gaseous Co(tmeda)Cl2 (tmeda: tetramethylethylenediamine) was studied in PBE0-D3(BJ), where its r(Co–N) between the central atom and the ligand equals 2.128 Å, its r(Co–Cl) between the central atom and the ligand equals 2.201 Å, its net atomic charge of the central Co (IAO analysis) equals 1.18 e and its Bader partial charge on the central cobalt atom equals 1.18 e.